First-principles data

Within transition-state theory on RPBE//r2SCAN+rVV10, the reaction O-H* + POCl3 → O-POCl2* + HCl (first ligand exchange) on OH-terminated α-cristobalite SiO2(101) with 4.9 OH nm⁻² as single silanols (slab area 1.63 nm² per cell) (remark: r2SCAN+rVV10 missed its lab check on barriers) is found to have a log10 of the reaction rate per free site (s⁻¹) from the gas phase at 1 Torr and 100 °C of -26.2, a log10 of the reaction rate per free site (s⁻¹) from the gas phase at 1 Torr and 200 °C of -20.7, a log10 of the reaction rate per free site (s⁻¹) from the gas phase at 1 Torr and 300 °C of -17.1 and a log10 of the reaction rate per free site (s⁻¹) from the gas phase at 1 Torr and 400 °C of -14.5.